Calculated properties

At the r2SCAN level, LaAu(001) (Pnma, No. 62) (t$_{film}$ = 5.9 Å) shows a γ$_{surf}$ of 1.02 J/m2.